Computed values

We ran r2SCAN on hexagonal Nd₃Y₂Ge₃ in No. 193 and found that its cell volume per atom is 27.0 Å3/atom.

When orthorhombic copper metavanadate (CuV₂O₆) in No. 60 is calculated with r2SCAN, the cell volume per atom is 13.0 Å3/atom.

When YBi3O6 in P2/c is calculated with r²SCAN+U, the cell volume per atom is 17.3 Å3/atom.

We ran r2SCAN on Ba8Hf3Ta4O24 in I4/mmm and found that its cell volume per atom is 14.6 Å3/atom.

When tetragonal MgAl₂SnN₄ in No. 114 is calculated with r2SCAN, the cell volume per atom is 12.1 Å3/atom.

We ran r2SCAN on rhombohedral Co₂Ga₂GeAs in No. 160 and found that its cell volume per atom is 14.7 Å3/atom.

We ran r2SCAN on tetragonal Ti₂Si₂AsTe in No. 129 and found that its cell volume per atom is 17.1 Å3/atom.

We ran r²SCAN+rVV10 on orthorhombic Rb₂GeCl₄ in No. 62 and found that its cell volume per atom is 30.1 Å3/atom.

We ran HSE06+D3 on monoclinic Cs₃Al₂SbTe₃ in No. 5 and found that its cell volume per atom is 39.1 Å3/atom.

We ran PBE0 on orthorhombic ScGa₂AlO₆ in No. 33 and found that its cell volume per atom is 10.6 Å3/atom.

When cubic Ca₆TaO₈ in No. 225 is calculated with r2SCAN, the cell volume per atom is 14.2 Å3/atom.

We ran r2SCAN on CoNi2Zn in P4/mmm and found that its cell volume per atom is 11.3 Å3/atom.